Mg2 N1 Sc1 [R-3m, No. 166] by BEEF-vdW -> volume 18 Å3/atom
As1 C2 Hf4 S1 [P-6m2, No. 187], uniaxial strain ε = +0.5% along [0001] by r²SCAN -> volume 15 Å3/atom
Pb3 S1 Se1 Te1 [P3m1, No. 156] by WC -> theoretical VBM–CBM gap 0.3 eV
PdNi2B [Cmcm], +1% biaxial strain in the (001) plane by r²SCAN -> volume 10 Å3/atom